DFT results

Task: estimate the r2SCAN ΔSCF on HSE06 geometries result for an O atom (bonded to 4 Hf at 2.06 to 2.26 Å; 2.6 Å from the defect's centre; 2.4 Å into the monoclinic HfO2 from the interface) at an O vacancy (charge -2; 3.5 Å into the monoclinic HfO2 from the interface) in a stack of monoclinic HfO2(001) on amorphous SiO2 (remark: atoms' shifts narrowly missed their lab check; one small model of the interface).
Answer: core-level O 1s binding-energy shift (relative to the mean line inside the monoclinic HfO2 without the defect) 0.15 eV

Q: What does r2SCAN ΔSCF give for an O atom (bonded to 4 Hf at 2.15 to 2.33 Å; 2.4 Å from the defect's centre; 4.1 Å into the monoclinic HfO2(010) from the electrode's outer plane) at H on O's site (1.8 Å into the monoclinic HfO2(010) from the electrode's outer plane) in a stack of monoclinic HfO2(010) between Mo(110) electrodes with 5.6 more O per nm² (remark: atoms' shifts narrowly missed their lab check; one small model of the interface; the shift's zero is unsure by a few tenths of an eV)?
A: The core-level O 1s binding-energy shift (relative to the mean line 3 to 5.5 Å from the metal in the monoclinic HfO2(010) without the defect) is 0.28 eV.

Q: What does r2SCAN ΔSCF on r2SCAN+rVV10 geometries give for an O atom (bonded to H and C, and to Ti of the surface; donating an H bond to Cl) of intact adsorbed EtOH on chlorinated rutile TiO2(110), with 2.6 terminal Cl and 2.6 bridging Cl per nm² (coverage 0.87 per nm²) (remark: not checked against measurements)?
A: The core-level O 1s binding-energy shift (relative to O bonded to H and C in gaseous EtOH) is 0.39 eV, the initial-state part of the O 1s shift (relative to O bonded to H and C in gaseous EtOH) is 2.80 eV and the final-state (screening) part of the O 1s shift (relative to O bonded to H and C in gaseous EtOH) is -2.41 eV.

Task: estimate the PBEsol ΔSCF on r2SCAN geometries result for a Co interstitial in m-hafnium dioxide (charge -1, atom: O with 4 Hf at 2.09 to 2.35 Å, 2.9 Å from the defect) (remark: such values missed their lab check).
Answer: core-level O 1s binding-energy shift (relative to the same site in the perfect crystal) -0.55 eV and core-level O 1s binding-energy shift (relative to the mean over O's sites in the perfect crystal) -0.32 eV

Task: estimate the HSE06 ΔSCF on r2SCAN geometries result for an O atom (of a hydroxyl; neighbours In at 2.16 Å (which has 6 O), Zn at 2.21 Å (5 O), In at 2.27 Å (6 O); H at 0.993 Å; 0.99 Å from the defect) at interstitial H (charge -1; as a hydroxyl; nearest metals Zn at 2.4 Å, Ga at 2.4 Å, In at 2.6 Å, In at 2.8 Å and Zn at 3.0 Å) in In-Ga-Zn oxide (amorphous, 2:1:3 metal atomic ratio) (remark: a learned potential made the glass; metals trap two of the electrons, and in HSE06 such forms are almost never as stable as charge +1; without the cell's charged background, about 0.2 eV higher per unit of positive charge).
Answer: core-level O 1s binding-energy shift (relative to its element's mean in the defect-free film) 1.01 eV

Task: estimate the r2SCAN ΔSCF result for an O atom (of a hydroxyl; neighbours Zn at 2.13 Å (which has 5 O), In at 2.17 Å (6 O), In at 2.27 Å (6 O); H at 0.978 Å; 0.98 Å from the defect) at interstitial H (charge +1; as a hydroxyl; nearest metals Zn at 2.4 Å, In at 2.5 Å, Zn at 2.5 Å, In at 2.9 Å and Zn at 3.1 Å) in amorphous In-Zn oxide (In:Zn = 2:1) (remark: a learned potential made the glass; without the cell's charged background, about 0.2 eV higher per unit of positive charge).
Answer: core-level O 1s binding-energy shift (relative to its element's mean in the defect-free film) 1.28 eV

Task: estimate the PBEsol ΔSCF on r2SCAN+rVV10 geometries result for a surface O atom (bonded to H and 3 La; 0.4 Å above the adsorbate-free surface's top heavy atom) beside reacted acetylacetone (enol) (split into C5H7O2 (on La) and H (on O)) on bare hexagonal La2O3(0001) (coverage 0.83 per nm²) (remark: its lab check passed, but had no case like this; the substrate's O line converged slowly; other products may be lower; a little less sure, as it converged slowly).
Answer: core-level O 1s binding-energy shift (relative to the substrate's own line) 2.41 eV

Q: What does HSE06 ΔSCF on r2SCAN geometries give for an O atom (neighbours In at 2.05 Å (which has 4 O), In at 2.14 Å (4 O), In at 2.24 Å (6 O), In at 2.51 Å (6 O); 1.92 Å from the defect) at an O vacancy with one H 3.8 Å away (charge -1; as H on metal; the missing O was bonded to 3 In; the metals nearest to the vacant site are In at 1.8 Å, In at 1.9 Å, In at 2.2 Å, In at 3.5 Å and In at 3.5 Å) in amorphous form of In₂O₃ (remark: not checked against measurements; a learned potential made the glass; it may ionize in a larger cell; metals trap two of the electrons, and in HSE06 such forms are almost never as stable as charge +1; without the cell's charged background, about 0.2 eV higher per unit of positive charge)?
A: The core-level O 1s binding-energy shift (relative to its element's mean in the defect-free film) is -0.34 eV.

Q: What does HSE06 ΔSCF on r2SCAN geometries give for an O atom (neighbours Zn at 1.92 Å (which has 4 O), Zn at 1.95 Å (3 O), Zn at 1.98 Å (4 O), Zn at 2.05 Å (4 O); 2.71 Å from the defect) at an O vacancy (charge 0; the missing O was bonded to 1 In and 3 Zn; nearest metals Zn at 1.5 Å, Zn at 1.5 Å, In at 2.1 Å, Zn at 2.5 Å and Zn at 3.0 Å) in amorphous oxide of In and Zn in the atomic ratio 1:3 (remark: not checked against measurements; a learned potential made the glass; it may ionize in a larger cell)?
A: The core-level O 1s binding-energy shift (relative to its element's mean in the defect-free film) is -0.22 eV.

Task: estimate the r2SCAN ΔSCF on HSE06 geometries result for an O atom (bonded to 1 Ga at 1.85 Å, 1 Zn at 1.92 Å and 1 In at 2.12 Å; 2.8 Å from the defect's centre; 4.1 Å into the amorphous InGaZnO4 from the interface) at an O vacancy (charge +2; 2.2 Å into the amorphous InGaZnO4 from the interface) in a stack of amorphous SiO₂ film on amorphous InGaZnO₄ (remark: atoms' shifts narrowly missed their lab check; one small model of the interface; includes a wider rearrangement of the stack; an unsure alignment; the defect has rebonded away from its first site).
Answer: core-level O 1s binding-energy shift (relative to the same atom without the defect) -0.27 eV

Task: estimate the r2SCAN ΔSCF on r2SCAN+rVV10 geometries result for an O atom (in C4H8O; bonded to C, and to Si of the surface) of reacted butanal (turned into C5H11O (with CH3 from the slab, on Si)) on amorphous SiO₂ terminated with 2.1 OSiMe3 and 2.1 OH per nm² (coverage 0.69 per nm²) (remark: not checked against measurements; one small patch, and a learned potential made the glass; the surface is metastable, as it has a lower form; other products may be lower).
Answer: core-level O 1s binding-energy shift (relative to O bonded to C in gaseous butanal) -1.66 eV, initial-state part of the O 1s shift (relative to O bonded to C in gaseous butanal) -0.47 eV and final-state (screening) part of the O 1s shift (relative to O bonded to C in gaseous butanal) -1.19 eV

Q: What does r2SCAN ΔSCF give for an O atom (neighbours Ga at 1.89 Å (which has 4 O), Ga at 1.90 Å (4 O), Ga at 2.02 Å (5 O), Ga at 2.05 Å (5 O); 3.69 Å from the defect) at an O vacancy (charge +2; the missing O was bonded to 3 Ga; nearest metals Ga at 1.8 Å, Ga at 1.9 Å, Ga at 2.6 Å, Ga at 3.2 Å and Ga at 3.3 Å) in amorphous oxide of Ga and Zn in the atomic ratio 5:1 (remark: not checked against measurements; a learned potential made the glass; includes a lasting rearrangement of the glass; without the cell's charged background, about 0.2 eV higher per unit of positive charge)?
A: The core-level O 1s binding-energy shift (relative to its element's mean in the defect-free film) is 0.96 eV.

Task: estimate the PBEsol ΔSCF on HSE06 geometries result for an O atom (bonded to 1 H at 0.96 Å and 2 In at 2.17 to 2.27 Å; bonded to the added H; 2.7 Å into the amorphous In2O3 from the interface) at an In vacancy with added 3 H (charge +6; 3.0 Å into the amorphous In2O3 from the interface) in a stack of amorphous HfO₂ film on amorphous In₂O₃ (remark: atoms' shifts narrowly missed their lab check; one small model of the interface; includes a wider rearrangement of the stack; an unsure alignment).
Answer: core-level O 1s binding-energy shift (relative to the same atom without the defect) 2.33 eV, initial-state part of the O 1s shift (relative to the same atom without the defect) 1.20 eV and final-state (screening) part of the O 1s shift (relative to the same atom without the defect) 1.13 eV

Q: What does LAK ΔSCF on r2SCAN geometries give for an O atom (neighbours Ga at 1.85 Å (which has 4 O), Ga at 1.86 Å (4 O), Zn at 2.01 Å (4 O)) in amorphous In-Ga-Zn oxide (In:Ga:Zn = 2:3:1) (defect-free, quenched sample 5) (remark: not checked against measurements; a learned potential made the glass)?
A: The core-level O 1s binding-energy shift (relative to its element's mean in the defect-free film) is 0.10 eV.

Q: What does PBEsol ΔSCF on HSE06 geometries give for an O atom (bonded to 1 H at 0.99 Å and 2 In at 2.26 to 2.30 Å; bonded to the added H; 4.5 Å into the bixbyite In2O3 from the interface) at Mg on In's site with added H (charge 0; 3.8 Å into the bixbyite In2O3 from the interface) in a stack of amorphous Al₂O₃ film on bixbyite-phase In₂O₃(001) (remark: atoms' shifts narrowly missed their lab check; one small model of the interface)?
A: The core-level O 1s binding-energy shift (relative to the mean line inside the bixbyite In2O3 without the defect) is 1.34 eV, the initial-state part of the O 1s shift (relative to the mean line inside the bixbyite In2O3 without the defect) is 0.56 eV and the final-state (screening) part of the O 1s shift (relative to the mean line inside the bixbyite In2O3 without the defect) is 0.78 eV.

Q: What does HSE06 ΔSCF give for an O atom (bonded to 2 Ga at 1.86 to 1.91 Å, 1 Zn at 1.93 Å and 1 In at 2.27 Å; 4.5 Å from the defect's centre; 4.8 Å into the amorphous InGaZnO4 from the interface) at an O vacancy with added 2 H (charge +2; 5.1 Å into the amorphous InGaZnO4 from the interface) in a stack of amorphous HfO₂ film on amorphous InGaZnO₄ (remark: atoms' shifts narrowly missed their lab check; one small model of the interface; includes a wider rearrangement of the stack; the passivant doesn't stay bonded at the defect)?
A: The core-level O 1s binding-energy shift (relative to the same atom without the defect) is 0.73 eV.

Q: What does r2SCAN ΔSCF give for an O atom (neighbours Zn at 1.91 Å (which has 4 O), In at 2.09 Å (6 O), In at 2.10 Å (6 O)) in amorphous oxide of In and Zn in the atomic ratio 1:2 (defect-free, quenched sample 5) (remark: not checked against measurements; a learned potential made the glass)?
A: The core-level O 1s binding-energy shift (relative to its element's mean in the defect-free film) is -0.36 eV.

Task: estimate the r2SCAN ΔSCF result for an O atom (of a hydroxyl; neighbours Zn at 2.00 Å (which has 4 O), Zn at 2.01 Å (4 O), Zn at 2.04 Å (4 O); H at 0.975 Å; 0.98 Å from the defect) at interstitial H (charge -1; as a hydroxyl; nearest metals Zn at 2.2 Å, Zn at 2.4 Å, Zn at 2.4 Å, Zn at 2.4 Å and Zn at 2.8 Å) in amorphous oxide of Ga and Zn in the atomic ratio 1:5 (remark: a learned potential made the glass; it may ionize in a larger cell; metals trap two of the electrons, and in HSE06 such forms are almost never as stable as charge +1; includes a lasting rearrangement of the glass; without the cell's charged background, about 0.2 eV higher per unit of positive charge).
Answer: core-level O 1s binding-energy shift (relative to its element's mean in the defect-free film) 1.76 eV

Q: What does LAK ΔSCF on r2SCAN geometries give for an O atom (bonded to 2 Zr at 1.96 to 2.11 Å with an angle of 120°; 1.4 Å from the defect's centre; 4.3 Å into the amorphous ZrO2 from the electrode's outer plane) at an O vacancy (4.1 Å into the amorphous ZrO2 from the electrode's outer plane) in a stack of amorphous ZrO2 between TiN(001) electrodes with 5.2 more O per nm² (remark: atoms' shifts narrowly missed their lab check; one small model of the interface; includes a wider rearrangement of the stack; atoms move off their sites; a lower structure may be missing; the shift's zero is unsure by a few tenths of an eV)?
A: The core-level O 1s binding-energy shift (relative to the mean line 3 to 5.5 Å from the metal in the amorphous ZrO2 without the defect) is 0.31 eV.

Task: estimate the LAK ΔSCF on r2SCAN geometries result for an O atom (neighbours Ga at 1.84 Å (which has 4 O), Ga at 1.90 Å (4 O), Ga at 1.93 Å (4 O); 3.87 Å from the defect) at an O vacancy (charge +2; the missing O was bonded to 2 In and 1 Ga; nearest metals Ga at 2.2 Å, In at 2.5 Å, Ga at 2.5 Å, In at 2.9 Å and In at 3.5 Å) in amorphous oxide of In and Ga in the atomic ratio 1:2 (remark: not checked against measurements; a learned potential made the glass; without the cell's charged background, about 0.2 eV higher per unit of positive charge).
Answer: core-level O 1s binding-energy shift (relative to its element's mean in the defect-free film) 0.66 eV

Q: What does LAK ΔSCF on r2SCAN geometries give for an O atom (of a hydroxyl; neighbours Ga at 1.87 Å (which has 5 O), Ga at 2.14 Å (5 O); H at 0.971 Å; 0.97 Å from the defect) at interstitial H (charge -1; as a hydroxyl; nearest metals Ga at 2.3 Å, Ga at 2.8 Å, Ga at 2.8 Å, Ga at 2.8 Å and Ga at 3.2 Å) in amorphous oxide of In and Ga in the atomic ratio 1:5 (remark: a learned potential made the glass; the structure isn't a minimum in HSE06; metals trap two of the electrons, and in HSE06 such forms are almost never as stable as charge +1; without the cell's charged background, about 0.2 eV higher per unit of positive charge)?
A: The core-level O 1s binding-energy shift (relative to its element's mean in the defect-free film) is 1.14 eV.

Task: estimate the HSE06 ΔSCF result for an O atom (bonded to 3 Al at 1.74 to 1.96 Å; 2.8 Å from the defect's centre; 2.2 Å into the amorphous Al2O3 from the interface) at an O vacancy with added S (charge 0; 0.1 Å into the amorphous Al2O3 from the interface) in a stack of amorphous Al₂O₃ film on amorphous InGaZn₄O₇ (remark: atoms' shifts narrowly missed their lab check; one small model of the interface; includes a wider rearrangement of the stack).
Answer: core-level O 1s binding-energy shift (relative to the mean line inside the amorphous Al2O3 without the defect) -0.77 eV

Q: What does PBEsol ΔSCF on HSE06+D3(BJ) geometries give for an O atom (bonded to 3 Hf at 2.04 to 2.51 Å; 1.9 Å from the defect's centre; 2.8 Å into the amorphous HfO2 from the interface) at an O vacancy (charge +2; 2.1 Å into the amorphous HfO2 from the interface) in a stack of amorphous HfO2 on monolayer WS2 (remark: atoms' shifts narrowly missed their lab check; one small model of the interface; includes a wider rearrangement of the stack)?
A: The core-level O 1s binding-energy shift (relative to the same atom without the defect) is 0.44 eV, the initial-state part of the O 1s shift (relative to the same atom without the defect) is 0.56 eV and the final-state (screening) part of the O 1s shift (relative to the same atom without the defect) is -0.12 eV.

Task: estimate the r2SCAN ΔSCF on r2SCAN+rVV10 geometries result for an O atom (bonded to C, and to Zn of the surface) of intact adsorbed acetic acid on bare zinc-blende ZnS(110) (coverage 0.82 per nm²) (remark: not checked against measurements).
Answer: core-level O 1s binding-energy shift (relative to O bonded to C in gaseous AcOH) -0.11 eV, initial-state part of the O 1s shift (relative to O bonded to C in gaseous AcOH) 1.71 eV and final-state (screening) part of the O 1s shift (relative to O bonded to C in gaseous AcOH) -1.82 eV

Task: estimate the PBEsol ΔSCF on r2SCAN geometries result for a Ge-on-Y substitution neighboring a H interstitial in cubic yttrium(III) oxide (charge 0, on the Y site with 6 O at 2.28 Å, atom: O with 1 H at 1.00 Å and 3 Y at 2.27 to 2.39 Å, 1.0 Å from the defect) (remark: such values missed their lab check).
Answer: core-level O 1s binding-energy shift (relative to the perfect crystal) 1.41 eV

Q: What does HSE06 ΔSCF on r2SCAN geometries give for an O atom (neighbours Ga at 1.85 Å (which has 4 O), In at 2.08 Å (4 O), In at 2.16 Å (6 O)) in amorphous In-Ga oxide (In:Ga = 2:1) (defect-free, quenched sample 6) (remark: not checked against measurements; a learned potential made the glass)?
A: The core-level O 1s binding-energy shift (relative to its element's mean in the defect-free film) is 0.21 eV.

Q: What does PBEsol ΔSCF on HSE06 geometries give for an O atom (bonded to 3 Al at 1.80 to 2.01 Å; 5.1 Å from the defect's centre; 3.2 Å into the amorphous Al2O3 from the interface) at an O vacancy (charge +2; 1.2 Å into the amorphous Al2O3 from the interface) in a stack of amorphous Al₂O₃ film on amorphous InGa₃Zn₂O₈ (remark: atoms' shifts narrowly missed their lab check; one small model of the interface; includes a wider rearrangement of the stack; atoms move off their sites)?
A: The core-level O 1s binding-energy shift (relative to the same atom without the defect) is 0.90 eV, the initial-state part of the O 1s shift (relative to the same atom without the defect) is 1.06 eV and the final-state (screening) part of the O 1s shift (relative to the same atom without the defect) is -0.16 eV.

Q: What does PBEsol ΔSCF on r2SCAN+rVV10 geometries give for an O atom (bonded to C and Ti, and to Ni of the surface) of intact adsorbed Ti(OiPr)4 on clean NiSi(010) surface (indexed in Pnma with b as the shortest axis) (coverage 0.44 per nm²) (remark: not checked against measurements; the thin slab distorts; the surface is metastable, as it has a lower form; partly dissociated, with a bond stretched by over 18%)?
A: The core-level O 1s binding-energy shift (relative to O bonded to C and Ti in gaseous Ti(OiPr)4, after adding the adsorbate-free surface's work function) is -0.15 eV.

Q: What does HSE06 ΔSCF on r2SCAN+rVV10 geometries give for an O atom (in O2Ru; bonded to Ru, and to Si of the surface) of reacted RuO4 (split into ClO2Ru (with Cl from the slab, on Si) and 2 × O (on Si)) on Si(111), with one Cl on each top Si atom (coverage 0.87 per nm²) (remark: not checked against measurements; other products may be lower; less sure, as electrons probably drifted into a level that the hole pulls down)?
A: The core-level O 1s binding-energy shift (relative to O bonded to Ru in gaseous RuO4) is -2.82 eV.

Task: estimate the LAK ΔSCF on r2SCAN geometries result for an O atom (neighbours In at 2.06 Å (which has 6 O), In at 2.06 Å (5 O), In at 2.17 Å (6 O)) in amorphous oxide of In and Ga in the atomic ratio 3:1 (defect-free, quenched sample 8) (remark: not checked against measurements; a learned potential made the glass).
Answer: core-level O 1s binding-energy shift (relative to its element's mean in the defect-free film) -0.57 eV

Q: What does PBEsol ΔSCF on HSE06+D3(BJ) geometries give for an O atom (bonded to 1 H at 0.96 Å and 2 Hf at 2.13 Å; bonded to the added H; 1.6 Å into the amorphous HfO2 from the interface) at an O vacancy with added H (charge +3; 0.9 Å into the amorphous HfO2 from the interface) in a stack of amorphous HfO2 on monolayer WSe2 (remark: atoms' shifts narrowly missed their lab check; one small model of the interface; includes a wider rearrangement of the stack; an unsure alignment; atoms move off their sites; the passivant doesn't stay bonded at the defect)?
A: The core-level O 1s binding-energy shift (relative to the same atom without the defect) is 2.65 eV, the initial-state part of the O 1s shift (relative to the same atom without the defect) is 1.90 eV and the final-state (screening) part of the O 1s shift (relative to the same atom without the defect) is 0.75 eV.

Task: estimate the r2SCAN ΔSCF on HSE06 geometries result for an O atom (bonded to 3 Al at 1.79 to 1.92 Å; 2.7 Å from the defect's centre; 5.4 Å into the amorphous Al2O3 from the other interface) at an O vacancy with added F (charge +1; 5.1 Å into the amorphous Al2O3 from the interface) in a stack of amorphous Al₂O₃ film on amorphous In₃GaZn₂O₈ (remark: atoms' shifts narrowly missed their lab check; one small model of the interface).
Answer: core-level O 1s binding-energy shift (relative to the mean line inside the amorphous Al2O3 without the defect) 0.86 eV